Mo Σ3(111) grain boundary by LDA (CP2K, unrelaxed, basis: double-ζ polarised, grid ry: 600, mesh ang: 28, reach ang: 12, transmission mesh ang: 130) -> specific resistance 0.809 fΩ m²